Mg-Ge co-doped h-BN-like GaN (12.5% Mg, 12.5% Ge of cation sites), constrained to be planar, zero stress, one Ga36Mg6Ge6N48 special quasirandom structure (SQS)
functional: HSE06 on r²SCAN+rVV10 geometries
remark: this method missed its lab check
calculated energy band gap (counting any defect levels): 2.37 eV

perovskite SrTiO3/CaTiO3 (110) superlattice, 1 and 3 cation planes in turn, stress-free, space group Pcc2
functional: HSE06 on r²SCAN+rVV10 geometries
remark: not checked against measurements
calculated energy band gap: 3.92 eV

Y,W-codoped polar orthorhombic ZrO2 (Pca2₁) with 12.5% Y and 6.25% W on the cation sites, at zero stress, one Zr26Y4W2O64 SQS realization, spatially uniform switching, roles of polar and spacer layers exchanged
functional: HSE06 on r²SCAN+rVV10 geometries
calculated energy band gap (at the transition state): 3.94 eV

layered hexagonal GaN doped with 16.7 cat% In, held flat, epitaxially strained to the (0001) plane of the wurtzite phase at +2% biaxial strain, single Ga40In8N48 SQS
functional: HSE06 on r²SCAN+rVV10 geometries
remark: this method missed its lab check
calculated energy band gap (counting any defect levels): 2.51 eV

bilayer of GaSe-type GaInS2 (S-Ga-In-S from the bottom) on SnS2 in AbC AccA stacking, stacking listed bottom to top, anions in uppercase, layers strained to a common in-plane lattice constant
functional: HSE06 on r²SCAN+rVV10 geometries
remark: not checked against measurements
calculated energy band gap: 1.71 eV

wurtzite AlN co-doped with Mg (25% of cation sites) and V (12.5% of cation sites), zero stress, one Al30Mg12V6N48 special quasirandom structure (SQS)
functional: DFT-PBEsol
remark: the same calculation in HSE06 missed its lab check
calculated energy band gap (counting any defect levels): 0.42 eV

gadolinium- and fluorine-doped HfO2 in the nonpolar Pbcn o-phase (6.25% of cation sites and 3.12% of anion sites, respectively), zero stress, one Hf30Gd2O62F2 special quasirandom structure (SQS)
functional: HSE06 on r²SCAN+rVV10 geometries
remark: not checked against measurements; 4f levels left out
calculated energy band gap (counting any defect levels): 6.50 eV

bilayer of H-MoSTe (S-Mo-Te from the bottom) on H-MoSTe (Te-Mo-S from the bottom) in AbA BaB stacking, atomic planes listed from the bottom, A/B/C for anions and a/b/c for cations
functional: HSE06 on r²SCAN+rVV10 geometries
remark: not checked against measurements
calculated energy band gap: 0.83 eV

polar orthorhombic (Pca21) ZrO2 with La on 6.25% of the cation sites and Nb on 6.25% of the cation sites, clamped to the polar phase's (001) plane at +2% biaxial strain, in its own lowest orientation, one quasi-random Zr28La2Nb2O64 cell
functional: HSE06 on r²SCAN+rVV10 geometries
remark: not checked against measurements
calculated energy band gap (counting any defect levels): 4.70 eV

a parallel bilayer of GeI2 in AbC AbC stacking, sites lettered from the bottom, anions in capitals
functional: HSE06 on r²SCAN+rVV10 geometries
remark: not checked against measurements
calculated energy band gap: 2.70 eV

polar orthorhombic (Pca21) ZrO2 with In on 6.25% of the cation sites and compensating vacancies on 1.56% of the O sites, biaxially strained (-2%) (001) film, single Zr30In2O63 SQS, coherent polarization reversal through the tetragonal structure
functional: HSE06 on r²SCAN+rVV10 geometries
calculated energy band gap (at the transition state): 5.01 eV

polar orthorhombic (Pca21) HfO2 with Er on 6.25% of the cation sites and compensating vacancies on 1.56% of the O sites, epitaxially strained to the (111) plane of the polar phase at +2% biaxial strain, in its own lowest-energy orientation, single Hf30Er2O63 SQS
functional: HSE06 on r²SCAN+rVV10 geometries
remark: not checked against measurements; 4f levels left out
calculated energy band gap (counting any defect levels): 5.03 eV

Al,Ta-codoped polar orthorhombic Hf0.5Zr0.5O2 (Pca2₁) with 6.25% Al and 6.25% Ta on the cation sites, epitaxially strained to the (001) plane of the polar phase at +2% biaxial strain, in its own lowest-energy orientation, single Hf14Zr14Al2Ta2O64 SQS
functional: DFT (LDA)
remark: not checked against measurements
calculated energy band gap (counting any defect levels): 3.75 eV

Zn0.67Mg0.33O (wurtzite), Ce content 4.17% of cation sites, compensating cation vacancies 4.17% of cation sites, zero stress, one Zn28Mg16Ce2O48 special quasirandom structure (SQS)
functional: DFT-PBEsol
remark: the same calculation in HSE06 missed its lab check
calculated energy band gap (counting any defect levels): 1.43 eV

polar orthorhombic (Pca21) HfO2 with Ce on 12.5% of the cation sites, biaxially strained (0%) (111) film, single Hf28Ce4O64 SQS, coherent polarization reversal through the tetragonal structure
functional: HSE06 on r²SCAN+rVV10 geometries
calculated energy band gap (at the transition state): 4.05 eV

layered hexagonal (held flat) GaN with Zn on 37.5% of the cation sites and Mo on 12.5% of the cation sites, stress-free, one quasi-random Ga24Zn18Mo6N48 cell
functional: HSE06 on r²SCAN+rVV10 geometries
remark: this method missed its lab check; a structure wasn't relaxed in its final electronic state; an electronic state is unsure; a structure has almost no gap, so the k-mesh may be too coarse
calculated energy band gap (counting any defect levels): 0.46 eV